Cu₃Ta₇O₁₉ (P6₃/m); r²SCAN (remark: without LO-TO splitting); highest Γ-point phonon frequency 997 1/cm
rubidium tetrathiotungstate (Pnma); r2SCAN+rVV10 (remark: without LO-TO splitting); highest Γ-point phonon frequency 497 1/cm
C16H24AgKN4O12 (I4/m); r2SCAN+rVV10 (remark: without LO-TO splitting); highest Γ-point phonon frequency 3551 1/cm
Ca₂TiWO₆ (P2₁/c); r2SCAN+U (remark: without LO-TO splitting); highest Γ-point phonon frequency 755 1/cm
mullite-type BiMn₂O₅; r2SCAN+U (remark: without LO-TO splitting); highest Γ-point phonon frequency 665 1/cm
Cs₂Ba₂US₆ (C2/m); r2SCAN+rVV10 (remark: without LO-TO splitting); highest Γ-point phonon frequency 336 1/cm
SrCoAsO₆ (P312); r2SCAN+U (remark: without LO-TO splitting); highest Γ-point phonon frequency 718 1/cm
In₂BiAs (I4̄2d); r2SCAN+rVV10 (remark: without LO-TO splitting); highest Γ-point phonon frequency 212 1/cm
NdEr3S6 (P21/m); r²SCAN (remark: without LO-TO splitting); highest Γ-point phonon frequency 348 1/cm
Nb₅Ga₃ (I4/mcm); r²SCAN (remark: without LO-TO splitting); highest Γ-point phonon frequency 304 1/cm
K₄ZrTe₄ (P4₂/nmc); r2SCAN+rVV10 (remark: without LO-TO splitting); highest Γ-point phonon frequency 240 1/cm
BaSm₂S₄ (Pnma); r2SCAN+rVV10 (remark: without LO-TO splitting); highest Γ-point phonon frequency 325 1/cm
elpasolite Cs₂NaYBr₆ (Fm3̄m); r2SCAN+rVV10 (remark: has imaginary modes; without LO-TO splitting); highest Γ-point phonon frequency 207 1/cm
FeAlW₂O₈ (P1̄); r2SCAN+U (remark: without LO-TO splitting); highest Γ-point phonon frequency 838 1/cm
GdBiO₃ (Cm); r²SCAN (remark: without LO-TO splitting); highest Γ-point phonon frequency 585 1/cm
IrS4 (P21/c); r2SCAN+rVV10 (remark: without LO-TO splitting); highest Γ-point phonon frequency 501 1/cm
GaCrSbO₆ (P4₂nm); r2SCAN+U (remark: without LO-TO splitting); highest Γ-point phonon frequency 793 1/cm
CaAg₂GaF₈ (P2/m); r²SCAN (remark: without LO-TO splitting); highest Γ-point phonon frequency 531 1/cm
CoPdF6 (R-3); r2SCAN+U (remark: without LO-TO splitting); highest Γ-point phonon frequency 571 1/cm
Cu₂ZrTe₂S (C2/m); r²SCAN (remark: without LO-TO splitting); highest Γ-point phonon frequency 307 1/cm
NaCHN₄·H₂O (Pmma); r2SCAN+rVV10 (remark: without LO-TO splitting); highest Γ-point phonon frequency 3384 1/cm
HgCdS₂ (P4̄m2); r2SCAN+rVV10 (remark: without LO-TO splitting); highest Γ-point phonon frequency 284 1/cm
Bi₂O₂(SeO₄) (Ccce); r²SCAN (remark: without LO-TO splitting); highest Γ-point phonon frequency 859 1/cm
NiGa2Cl8 (C2/c); r2SCAN+U+rVV10 (remark: without LO-TO splitting); highest Γ-point phonon frequency 418 1/cm
strontium indium sulfide (Fddd); r2SCAN+rVV10 (remark: without LO-TO splitting); highest Γ-point phonon frequency 368 1/cm
LaAlV2O8 (P-3m1); r²SCAN (remark: has imaginary modes; without LO-TO splitting); highest Γ-point phonon frequency 979 1/cm
Cr2MoF8 (C2/m); r2SCAN+U (remark: has imaginary modes; without LO-TO splitting); highest Γ-point phonon frequency 631 1/cm
Li2WO4-IV (C2/c); r²SCAN (remark: without LO-TO splitting); highest Γ-point phonon frequency 897 1/cm
BaCr2As2 (I4/mmm); r²SCAN (remark: without LO-TO splitting); highest Γ-point phonon frequency 251 1/cm
Fe₂Co₃Ge (P3̄m1); r²SCAN (remark: without LO-TO splitting); highest Γ-point phonon frequency 269 1/cm
Cu₈Fe₂O₅(PO₄)₄ (C2); r2SCAN+U (remark: without LO-TO splitting); highest Γ-point phonon frequency 1103 1/cm
MnP₄O₁₁ (P2₁/c); r2SCAN+U (remark: without LO-TO splitting); highest Γ-point phonon frequency 1340 1/cm